crystal & space group & case & theory & remark & result \\
\hline
pristine (110) surface of rutile TiO₂ & - & ordered monolayer of the carboxylic acid C12H22O2 (R-COOH → RCOO* + H*, R = undec-10-enyl, H* on a surface anion), molecular coverage 5.23 nm⁻², 2 per periodic cell & BEEF-vdW on rev-vdW-DF2 geometries & not checked against measurements; sensitive to the slab's thickness; not every molecule is bonded to the surface; protons moved, so the layer isn't quite the equation's product & reaction energy per molecule (from the uncoated surface and the gas, negative if favourable) -1.57 eV \\
amorphous In-Ga oxide (In:Ga = 1:2) & - & H atom (neighbours Ga at 1.54 Å (which has 3 O), Ga at 1.94 Å (5 O); nearest O at 2.34 and 2.57 Å) at an O vacancy holding one H (charge 0; as H on metal; the missing O was bonded to 1 In and 2 Ga; nearest metals Ga at 1.7 Å, Ga at 1.9 Å, Ga at 3.0 Å, Ga at 3.2 Å and In at 3.3 Å) & HSE06 on r2SCAN geometries & not checked against measurements; a learned potential made the glass; it may ionize in a larger cell; this form is never the stable one in HSE06 & isotropic ¹H hyperfine coupling 2.8 MHz; principal ¹H hyperfine value (smallest in size) 1.5 MHz; principal ¹H hyperfine value (middle in size) 2.2 MHz; principal ¹H hyperfine value (largest in size) 4.6 MHz \\
amorphous indium-gallium oxide (2:1 In:Ga) & - & In atom (with a share of the trapped electrons; neighbours O at 2.19, 2.19, 2.20 and 2.23 Å; nearest metal In at 2.77 Å; 4.04 Å from the defect) at interstitial H (charge -1; as a hydroxyl; nearest metals Ga at 2.4 Å, In at 2.7 Å, In at 2.8 Å, Ga at 2.8 Å and In at 3.0 Å) & LAK ΔSCF on r2SCAN geometries & not checked against measurements; a learned potential made the glass; it may ionize in a larger cell; metals trap two of the electrons, and in HSE06 such forms are almost never as stable as charge +1; without the cell's charged background, about 0.2 eV higher per unit of positive charge & core-level In 3d binding-energy shift (relative to its element's mean in the defect-free film) -0.50 eV \\
gaseous Ti(NH2)3 & - & name: triamidotitanium & binary-encounter-Bethe (BEB) theory on G0W0 levels//ωB97X-D3(BJ) & not checked against measurements & total electron-impact ionization cross section at 50 eV 12.5 Å²; total electron-impact ionization cross section at 70 eV 13.3 Å²; total electron-impact ionization cross section at 100 eV 13.0 Å²; total electron-impact ionization cross section at 200 eV 10.5 Å²; total electron-impact ionization cross section at 500 eV 6.25 Å²; total electron-impact ionization cross section at 1000 eV 3.81 Å² \\
ligand redistribution ScBr₃(g) + GeH₄(g) → ScHBr₂(g) + GeH₃Br(g) & - & - & PW6B95-D3(BJ)//ωB97X-D3(BJ) & not checked against measurements & reaction enthalpy at 298 K 149.4 kJ/mol \\
interstitial H near the amorphous SiO₂/β-Ga₂O₃(010) interface & - & 2.1 Å into the β-Ga2O3 from interface 2, bonded to 1 O at charge +1, bonded to 1 O at charge -1, Fermi level at the VBM of β-Ga2O3, against H2 molecules & HSE06 & one site in one model; not checked against measurements & formation energy (charge +1) -4.22 eV \\
baddeleyite (zirconia) & - & complex of a Nb-on-Zr substitution and an O vacancy, charge -2, spin 1/2, on the O site with 4 Zr at a mean 2.21 Å, about C1 symmetry, nucleus: O with 3 Zr at 2.04 to 2.17 Å, 3.55 Å from the atom with the most spin & HSE06 & the sign means little, as η is near 1 & quadrupole coupling eQVzz/h of ¹⁷O 0.82 MHz; field-gradient asymmetry η 0.95 \\
amorphous Ga-Zn oxide (Ga:Zn = 2:1) & - & O atom (bonded to 2 Ga and 1 Zn; 3.42 Å from the defect) at an O vacancy (charge 0; the missing O was bonded to 2 Ga and 1 Zn; nearest metals Ga at 1.5 Å, Ga at 1.7 Å, Zn at 2.6 Å, Zn at 3.2 Å and Ga at 3.6 Å) & r2SCAN & such values missed their lab check; a learned potential made the glass & quadrupole coupling C_Q of ¹⁷O 5.30 MHz; field-gradient asymmetry η 0.58 \\
amorphous SiO₂ with a surface OH density of 4.1 nm⁻² & - & band of the symmetric C-H stretch of CH3 bonded to Si (2 modes per cell) at the reacting site after the step O-H* + SiMe3(NC4H8) → O-SiMe2(NC4H8)* + CH4, A_cell = 1.5 nm² & rev-vdW-DF2 & such values missed their lab check in r2SCAN+rVV10; one small patch, and a learned potential made the glass; the product may have lower forms & harmonic wavenumber (intensity-weighted mean) 2943 cm-1 \\
HfB2 & P6/mmm & Re on Hf's site, rich limits set by the pure elements or spontaneous vacancies, ignoring other compounds & r2SCAN & not checked against measurements; may not be converged with the cell's size & solution energy (Hf-rich, Re from bulk Re) 4.21 eV; solution energy (B-rich, Re from bulk Re) 1.00 eV \\
rutile GeO2 & P42/mnm & Rh on Ge's site, charge 0, spin 1/2, about D2h symmetry, nucleus: Ge with 6 O at 1.86 to 1.92 Å, 2.9 Å from the atom with the most spin, mean of 2 alike & PBEsol on HSE06 geometries & the isotropic part lacks core polarization & isotropic ⁷³Ge hyperfine coupling a 2.93 MHz; axial ⁷³Ge hyperfine coupling b (A∥ = a + 2b) -0.06 MHz \\
reaction Ir(CH2CHCHCH2)(Cp)* → Ir(cyclo[CCHCHCHCH])(CH2CHCHCH2)* + H* on Ir(211) precovered with 7.7 NH per nm² & - & lateral cell area: 1.82 nm² & harmonic transition-state theory on optB88-vdW//rev-vdW-DF2 & the same calculation in rev-vdW-DF2 missed its lab check on clean surfaces' barriers; may be too fast, as any rise to the separated fragments isn't counted & log10 of the forward rate constant in s⁻¹ (200 °C) 0.8; log10 of the forward rate constant in s⁻¹ (300 °C) 2.9; log10 of the forward rate constant in s⁻¹ (400 °C) 4.4 \\
the reactant complex of the gas-phase abstraction TaH3Cp2 + CH3 → TaH2Cp2 + CH4 & - & doublet & ωB97M-V//ωB97X-D3(BJ) & not checked against measurements; strong spin-orbit coupling is left out & enthalpy at 298 K relative to the separated reactants -6.3 kJ/mol \\
β-Si3N4(10-10) with 4.5 NH2 and 4.5 NH per nm², after replacing 1.5 NH2 per nm² by F & - & 1.32 nm² cell & RPBE//r2SCAN+rVV10 & - & shift of the vacuum level from the unmodified surface (against the potential deep in the slab) 0.39 eV \\
clean Co(0001) surface & - & C atom (bonded to 2 H and 2 C) of intact adsorbed EtCOOH, 1.19 nm⁻² coverage & r2SCAN ΔSCF on r2SCAN+rVV10 geometries & not checked against measurements; the hole is probably overscreened in this small cell; a charge-transfer final state, so the main line may lie higher & core-level C 1s binding-energy shift (relative to C bonded to 2 H and 2 C in gaseous EtCOOH, after adding the adsorbate-free surface's work function) -0.31 eV; final-state (screening) part of the C 1s shift (relative to C bonded to 2 H and 2 C in gaseous EtCOOH, after adding the adsorbate-free surface's work function) -1.93 eV \\
Sn substituting for Cu in amorphous Cu₅₀Zr₅₀ & - & mean across local environments, one per site & r2SCAN & not checked against measurements; a learned potential made the glass; only 1 site gave a value; sites were chosen for an easy hop of the host's atom & binding energy to a neighbouring Cu vacancy (positive if they attract) 0.57 eV \\
alpha-Al2O3 & R-3c & C on O's site next to Ge on Al's site, charge 0, spin 1/2, about C1 symmetry, nucleus: Al with 5 O at 1.88 to 2.03 Å and 1 C at 1.91 Å, 1.91 Å from the atom with the most spin & r2SCAN on HSE06 geometries & the isotropic part lacks core polarization & isotropic ²⁷Al hyperfine coupling a -28.0 MHz; axial ²⁷Al hyperfine coupling b (A∥ = a + 2b) 2.01 MHz \\
amorphous In-Ga-Zn oxide (In:Ga:Zn = 2:1:3) & - & O atom (bonded to 1 In, 1 Ga and 2 Zn; 2.97 Å from the defect) at an O vacancy holding one H (charge +1; as H on metal; the missing O was bonded to 2 In and 2 Zn; nearest metals Zn at 2.0 Å, In at 2.1 Å, In at 2.4 Å, Zn at 2.5 Å and Zn at 3.5 Å) & r2SCAN & not checked against measurements; a learned potential made the glass; without the cell's charged background, about 0.2 eV higher per unit of positive charge; with the core hole its sign may differ & initial-state O 1s binding-energy shift (relative to its element's mean in the defect-free film) 0.74 eV; initial-state O 1s binding-energy shift (relative to the same atom without the defect) 0.06 eV \\
homogeneous gas-phase protolytic reaction between W(OH)Cl₅ and H₂O producing W(OH)₂Cl₄ and HCl & - & - & transition-state theory with Eckart tunneling on ωB97M-V//ωB97X-D3(BJ) & this method missed its lab check on rates & log10 of the reaction probability per collision (100 °C, high-pressure limit) -13.8; log10 of the reaction probability per collision (200 °C, high-pressure limit) -11.9; log10 of the reaction probability per collision (300 °C, high-pressure limit) -10.7; log10 of the reaction probability per collision (400 °C, high-pressure limit) -9.8 \\
S-substituted reconstructed clean monoclinic HfO₂(001), with 8.5 S per nm² on O sites & - & recoil ejection of HfS from the surface, kick along the outward surface normal applied to HfS as a unit, bridging ligands included, 2 Hf-O, 3 Hf-S and 1 S-Hf surface bonds, Hf 1.38 Å beneath the topmost atom, 1.06 nm² supercell, T = 0 K & r2SCAN molecular dynamics & not checked against measurements; may be off, as the trajectory didn't conserve energy well; it passes close to another atom; the threshold for a recoil of one of its atoms alone could be quite different & threshold recoil energy (at which the Hf leaves as HfS2) 15.1 eV \\
shorted capacitor of polar (Pca21) Hf0.5Zr0.5O2 (001) on Ti-ended TiN(111) and under Au(111) & - & 8 cation planes thick, ordered alloy, rock-salt TiN and fcc Au strained to fit the film, abrupt single-domain model, polarization counted from cubic fluorite, at the bottom electrode & RPBE on r2SCAN+rVV10 geometries & the same calculation in r2SCAN+rVV10 missed its lab check; an electrode reconstructed; includes any change in the interface's bonding & change in the electron barrier on polarization switching (pointing away from the electrode minus toward it) 0.83 eV \\
HCO* on Ru(0001) bearing 3.1 pre-adsorbed N,N′-dimethylacetamidinate (Me-amd) ligands per nm² & - & 1.59 nm² cell, Me-amd: N,N'-dimethylacetamidinate & rev-vdW-DF2 & an adsorbed state may be short-lived & net Bader charge on the adsorbate -0.57 e; work function change on adsorption -0.11 eV; highest harmonic wavenumber of the adsorbate 2663 cm-1 \\
amorphous InGaZnO4 with 6.9 OH per nm² & - & band of the Si-H stretch of SiH3 bonded to O (the 3rd highest in wavenumber of 3 such; one mode per cell) at the reacting site before the step O-SiH3* + H2O → O-SiH2(OH)* + H2 (earlier: SiH3(NiPr2) binds at O-H and loses NiPr2 as HNiPr2), 1.2 nm² cell & r2SCAN+rVV10 & such values missed their lab check in r2SCAN+rVV10; one small patch, and a learned potential made the glass & harmonic wavenumber 2123 cm-1; anharmonic wavenumber (Morse estimate) 2045 cm-1; harmonic wavenumber with D in place of H 1526 cm-1 \\
ZrO₂:Zn (Pca2₁, 3.12% cation-site substitution, 1.56% of O sites vacant for charge balance) & - & (111) film biaxially strained by +2%, one Zr₃₁ZnO₆₃ SQS, P reversal in 32 f.u., lowest path found, path unconstrained & HSE06 on r2SCAN+rVV10 geometries & - & calculated band gap (at the transition state) 5.43 eV \\
amorphous gallium-zinc oxide (5:1 Ga:Zn) & - & O atom (of those within 4 Å) whose 1s level changes most at an O vacancy (charge 0) & LAK on r2SCAN geometries & such values missed their lab check; a learned potential made the glass; some sites include a lasting rearrangement of the glass & size of the quadrupole coupling C_Q of ¹⁷O (mean over the 7 sites where it's bonded to 3 Ga) 4.66 MHz; size of the quadrupole coupling C_Q of ¹⁷O (mean over the 3 sites where it's bonded to 3 Ga and 1 Zn) 1.99 MHz \\
product complex of the gas-phase ligand exchange Ta(N(CH3)2)5 + Al(CH3)3 → Ta(N(CH3)2)4(CH3) + Al(N(CH3)2)(CH3)2 & - & singlet spin state & r2SCAN-D4//ωB97X-D3(BJ) & not checked against measurements & enthalpy at 298 K relative to the separated reactants -75.6 kJ/mol \\
HfO₂:Ca (Pca2₁, 6.25% cation-site substitution, 3.12% of O sites vacant for charge balance) & - & ε = 0% (biaxial), (001) film, Hf₃₀Ca₂O₆₂ SQS supercell, uniform P reversal, oxygen moving across the cation planes via a Pbcm structure & r2SCAN+rVV10 & this method missed its lab check; real films switch at far lower fields & intrinsic coercive field from the path's steepest slope (forward) 19.3 MV/cm; intrinsic coercive field from the path's steepest slope (backward) 19.2 MV/cm \\
reaction ZrCp2Cl2* + AlCl3* → ZrCp2Cl* + AlCl4* on Al-terminated D023-ZrAl3(110) & - & - & rev-vdW-DF2 & this method missed its lab check; a lower minimum lies just before the saddle; only an estimate, as no saddle converged; further bonds break past the saddle & activation barrier from the separately adsorbed reactants 0.46 eV \\
HfSiO4 & I41/amd & Al on Si's site next to P on Si's site, charge -1, spin 1/2, about C1 symmetry, nucleus: O with 1 P at 1.68 Å and 2 Hf at 2.12 to 2.20 Å, 1.68 Å from the atom with the most spin & HSE06 & this charge is never the stable one & net p spin on the atom (in its PAW sphere) 0.124 electrons \\
reaction Zr(N(CH3)2)4(g) + 2 SiH3N(CH3)2(g) → ZrSi2(s) + 6 CH3NCH2(g) + 6 H2(g) & - & - & RPBE//rev-vdW-DF2 & this method missed its lab check, putting depositions too far uphill & electronic reaction energy 6.13 eV; reaction free energy with each gas at 1 bar (200 °C) -0.56 eV; reaction free energy with each gas at 1 bar (300 °C) -1.72 eV; reaction free energy with each gas at 1 bar (400 °C) -2.89 eV \\
the aqueous conversion of [Ce(C2H3O3)(H2O)7]²⁺ (dodecahedral, doublet, ligand bound by 1 carboxyl O, protonated at alcohol O) to [Ce(C2H3O3)(H2O)6]²⁺ (dodecahedral, doublet, ligand bound by 1 alcohol OH and 1 carboxyl O, protonated at coordinated alcohol O) & - & balanced by liquid water; ligand, in any protonation state: glycolate & PBE0-D3(BJ)/SMD//B3LYP-D4 with no outer waters & not checked against measurements & standard Gibbs energy change at 25 °C -5.2 kJ/mol \\
titanium aluminide & P4/mmm, tetragonal & Ar bound to the Al vacancy, Ar surrounded by 4 Ti and 4 Al, including the cost of creating the vacancy, relative to gas-phase Ar and pure elemental Al & r2SCAN+rVV10 on rescaled r2SCAN geometries & not checked against measurements; run without spin, though r2SCAN would give the crystal moments & solution energy (without zero-point energy) 6.80 eV; solution energy (with zero-point energy from r2SCAN) 6.84 eV \\